The Fe_Sn defect in monoclinic TiSnO₄ (titanium tin oxide) (space group No. 8) (site 2a at 0.68 0 0.65) was studied in HSE06, where its (2+/+) defect level above the top of the valence band equals 0.08 eV, its (2+/+) defect level below the bottom of the conduction band equals 3.59 eV, its (+/0) defect level above the top of the valence band equals 0.45 eV, its (+/0) defect level below the bottom of the conduction band equals 3.22 eV, its (0/-) defect level above the top of the valence band equals 0.66 eV and its (0/-) defect level below the bottom of the conduction band equals 3.01 eV.

Within DD-RSH-CAM, the V_O defect in rhombohedral Ba₂Mg(BO₃)₂ (space group No. 166) is found to have a (2+/+) defect level above the top of the valence band of 4.03 eV, a (2+/+) defect level below the bottom of the conduction band of 4.44 eV, a (+/0) defect level above the top of the valence band of 4.64 eV, a (+/0) defect level below the bottom of the conduction band of 3.82 eV, a (0/-) defect level above the top of the valence band of 6.55 eV and a (0/-) defect level below the bottom of the conduction band of 1.92 eV.